Simulation summary

C16H10ZnN4O2 (P-1), +1.2% uniaxial strain along [100] by rVV10 (remark: doubtful) → hole mass (harmonic mean over directions) 3.201 m_e
CSe$_{2}$ (Pa-3), under 0.5 GPa by r²SCAN+rVV10 → hole mass (harmonic mean over directions) 1.044 m_e
ordered Hf$_{2}$Pt$_{2}$In$_{0.5}$Ga$_{0.5}$Sb (I-4) by GGA-PBEsol → hole mass (harmonic mean over directions) 0.424 m_e, median energy of the optical transitions 3.211 eV
Fe$_{2}$SnZr (Fm-3m) by r²SCAN (remark: doubtful: a missing or small moment may come from starting with too little spin, or none) → hole mass (harmonic mean over directions) 0.360 m_e, shear modulus (Hill average) 117.6 GPa, Young's modulus (Hill average) 291.5 GPa, elastic constant C11 346.0 GPa, elastic constant C12 106.4 GPa
BaO$_{9}$Sc$_{4}$Sr$_{2}$ (R-3m) by mBEEF → hole mass (harmonic mean over directions) 1.384 m_e
chalcopyrite AlCuTe$_{2}$, +1.5% (001) biaxial strain by GGA-PBEsol → hole mass (harmonic mean over directions) 0.229 m_e, energy relative to the unstrained cell 2.481 meV/atom, mean in-plane stress, positive in tension 1.004 GPa
CsRbZnFeH6 (P3m1) by GGA-PBEsol (remark: doubtful) → hole mass (harmonic mean over directions) 7.342 m_e
rhombohedral KNbO$_{3}$, strained +0.75% in shear between [11-20] and [1-100] by GGA-PBEsol (remark: doubtful) → hole mass (harmonic mean over directions) 1.584 m_e
EuI$_{2}$ (Pnma) by r²SCAN (remark: doubtful) → hole mass (harmonic mean over directions) 7.152 m_e
As$_{2}$CdNa$_{4}$ (R-3m), -1.2% (0001) biaxial strain by r²SCAN → hole mass (harmonic mean over directions) 0.702 m_e, energy relative to the unstrained cell 1.407 meV/atom, mean in-plane stress, positive in tension -0.672 GPa
As$_{2}$Ba$_{2}$Ca$_{2}$O (I4/mmm) by GGA-PBEsol → hole mass (harmonic mean over directions) 0.199 m_e
C$_{4}$H$_{10}$NO$_{5}$Re (Pca2$_{1}$), under 0.5 GPa by rVV10 (remark: doubtful) → hole mass (harmonic mean over directions) 6.751 m_e
Ba2I3Br (P-3m1) by optB88-vdW → hole mass (harmonic mean over directions) 0.728 m_e
BiSe$_{2}$ (C2/m), uniaxial strain ε = -3.6% along [010] by rev-vdW-DF2 → hole mass (harmonic mean over directions) 0.223 m_e, energy relative to the unstrained cell 6.542 meV/atom, uniaxial stress, positive in tension -2.115 GPa
Al2Si2O7 (Fd-3m) by rSCAN → hole mass (harmonic mean over directions) 1.447 m_e
Sr2AlNbO6 (Fm-3m), -3% biaxial strain in the (001) plane by LAK (remark: doubtful) → hole mass (harmonic mean over directions) 1.180 m_e
ordered Cd$_{0.5}$Mg$_{0.5}$Se$_{0.5}$Te$_{0.5}$ (Pmn2$_{1}$), constrained to the HgMgSeTe lattice by LMBJ → hole mass (harmonic mean over directions) 0.593 m_e
Cl$_{4}$P$_{3}$SbZn$_{4}$ (Cm) by r²SCAN+D3(BJ) → hole mass (harmonic mean over directions) 0.436 m_e
Bi$_{2}$CuKO$_{2}$S$_{2}$ (P-4m2) by SG4 → hole mass (harmonic mean over directions) 0.940 m_e
CCl$_{2}$La$_{2}$ (P-3m1), constrained to the Gd$_{2}$CCl$_{2}$ lattice by r²SCAN+SOC → hole mass (harmonic mean over directions) 1.375 m_e
ZrTiO4 (Pmmm), +2.4% uniaxial strain along [010] by LDA → hole mass (harmonic mean over directions) 2.562 m_e
K2CdTiO4 (I-4), +2.25% shear strain between [001] and [110] by mBEEF (remark: doubtful) → hole mass (harmonic mean over directions) 5.737 m_e
SrMg2Bi2O8 (R-3) by r²SCAN → hole mass (harmonic mean over directions) 2.756 m_e
y-O$_{7}$Si$_{2}$Y$_{2}$, strained +2.25% in shear between [001] and [010] by r²SCAN (remark: doubtful) → hole mass (harmonic mean over directions) 4.501 m_e